Calculated properties

transition-state theory on optB88-vdW//r2SCAN+rVV10 (no better than guessing on published processes) predicts that the initial uptake of bis(ethylcyclopentadienyl)ruthenium after the inhibitor butanoic acid (100 Pa; a layer with a one-molecule gap in each cell wherever it stays) on bare Ru(0001) as against amorphous SiO2 with 4.1 × 10¹⁴ OH/cm² (precursor at 10 Pa) (remark: r2SCAN+rVV10 missed its lab check on sticking probabilities; first steps on ideal surfaces, not a film's selectivity; one patch of a glass that a learned potential made; the slab has a lower form; this approach missed its lab check on selectivity; uptake on Ru(0001) is rough; uptake on SiO2 is rough) has a log10(R_Ru(0001)/R_SiO2) for uptake at 150 °C of -5.3.